Ba3Pt7In2 (space group R-3m) by r²SCAN => formation energy from the elements -0.78 eV atom⁻¹
Rb₂CeAu₂Se₄ (space group #12) by r²SCAN => r2SCAN band gap without spin-orbit coupling 0.18 eV
LiCoMnO4 (space group Imma) by HSE06 => largest sphere-integrated Mn moment magnitude 2.67 Bohr magnetons
VC₁₀O₆N₃H₈ (space group #5) by HSE06 => computed E_g^dir 4.13 eV, computed band gap including spin-orbit coupling 4.08 eV
BeN₆O₁₄ (space group #43) by r2SCAN+rVV10 => average atomic basin volume of beryllium from Bader analysis 1.4 Å³, average atomic basin volume of nitrogen from Bader analysis 6.9 Å³, average atomic basin volume of oxygen from Bader analysis 14.0 Å³
Ca₂PbUS₆ (space group #146) by r2SCAN+rVV10 => computed energy band gap 0.65 eV
ZrWFe₄ (space group #216) by r²SCAN => volume-normalized absorption cross section of a small nanosphere in water (400–700 nm) 11 μm²/μm³, volume-normalized absorption cross section of a small nanosphere in water (700–1350 nm) 3.7 μm²/μm³
C18H17FO4 (space group P-1) by r2SCAN+rVV10 => number of electrons in occupied 2p states per F atom 5.2, occupied F 2p band center relative to the valence band maximum -6.65 eV
Hf₄RuZn₃ (space group #123) by r²SCAN => number of electrons in occupied 5d states per Hf atom 3.4, occupied Hf 5d band center relative to the Fermi level -2.33 eV, number of electrons in occupied 4d states per Ru atom 7.3, occupied Ru 4d band center relative to the Fermi level -3.08 eV, number of electrons in occupied 3d states per Zn atom 9.9, occupied Zn 3d band center relative to the Fermi level -7.52 eV
Ba₃Ga₂ (space group #15) by r²SCAN (remark: metallic, and in good metals electrons carry most of the heat) => K/G 2.74, P-wave velocity V_P 2.56 km/s, transverse acoustic velocity 1.27 km/s, average sound velocity 1.43 km/s, T_Debye 127 K, minimal lattice thermal conductivity (k_min) 0.26 W m⁻¹ K⁻¹
WMo₂Te₂Se₂S₂ (space group #156) by r2SCAN+rVV10 => main component V_zz of the EFG tensor at W -20.2 ×10²¹ V/m², tungsten electric field gradient (EFG) asymmetry parameter 0.00
C₃₀H₃₂Cl₂Cu₂N₆O₂S₂ (space group #12) by r2SCAN + spin-orbit coupling => spin-splitting energy ΔE (VB) 0.00 meV, valence-band linear Rashba/Dresselhaus spin-splitting coefficient 0.00 eV Å, conduction-band spin splitting 0.00 meV, conduction band spin splitting parameter α_c 0.00 eV Å